Compound  Symmetry  System  Method  Result
La2Sc2Sb2P  I4/mmm  -  r²SCAN  length of lattice vector a 4.846 Å; c-axis lattice parameter 16.64 Å; density 5.458 g/cc; average distance from each atom to its closest neighbor 2.773 Å; smallest interatomic separation 2.423 Å
Mn2Fe5Co  P3m1  -  r²SCAN  length of lattice vector a 2.441 Å; c-axis lattice parameter 15.49 Å
Cd3Ni  Pm-3m, no. 221  gold-for-cadmium substitution, 16.7% Au  GGA-PBEsol  length of lattice vector a 4.063 Å; mean dopant–neighbour distance over the 12 closest atoms 2.873 Å
ZrPd5Ga  P4/mmm  -  r²SCAN  length of lattice vector a 4.022 Å; c-axis lattice parameter 6.984 Å
BaO6Ta2  P-31m, no. 162  ruthenium-for-tantalum substitution, 25% Ru  HSE06  length of lattice vector a 5.308 Å; c-axis lattice parameter 5.710 Å; mean dopant–neighbour distance over the 6 closest atoms 1.951 Å; atomic volume change ΔΩ/Ω_0 -1.146 %
Cu4Ni4Zn  I4/mmm, no. 139  -  r²SCAN  length of lattice vector a 7.469 Å; c-axis lattice parameter 3.575 Å
F6MgTl2Zn  P4/mmm, no. 123  indium-for-thallium substitution, 25% In  HSE06  length of lattice vector a 5.846 Å; c-axis lattice parameter 4.132 Å; mean dopant–neighbour distance over the 12 closest atoms 2.919 Å; atomic volume change ΔΩ/Ω_0 -0.144 %
MoS8TaV2  P-6m2, no. 187  -  rVV10  length of lattice vector a 3.257 Å; c-axis lattice parameter 24.40 Å
GePt2  P31m, no. 157  titanium-for-germanium substitution (site 1 of 2), 1 in 9  GGA-PBEsol  length of lattice vector a 6.849 Å; c-axis lattice parameter 3.384 Å; mean dopant–neighbour distance over the 9 closest atoms 2.591 Å; atomic volume change ΔΩ/Ω_0 0.408 %
MgHg3S4  P-43m  In substituting for Mg, 1 in 4  r²SCAN  length of lattice vector a 5.894 Å; mean dopant–neighbour distance over the 4 closest atoms 2.507 Å; atomic volume change ΔΩ/Ω_0 1.807 %
Hf2S3Se3Ta  -  freestanding sheet  GGA-PBEsol  length of lattice vector a 6.145 Å; distance between the outermost atomic planes 3.092 Å
Au2GeSb  R-3m, no. 166  -  r²SCAN  length of lattice vector a 3.961 Å; c-axis lattice parameter 18.65 Å